Compound & Space group & System & Functional & Result \\
\hline
double perovskite TaLa$_{2}$NaO$_{6}$ & - & +1.5% shear strain between [010] and [100] & CHGNet 0.3.0 (machine-learned potential) & lowest zone-center optical phonon frequency (negative if imaginary) 48.13 cm^-1 \\
SrCd2Br5Cl & Cm & - & r2SCAN & lowest zone-center optical phonon frequency (negative if imaginary) 27.28 cm^-1; direction-averaged optical dielectric constant 3.221; mean long-wavelength refractive index 1.795 \\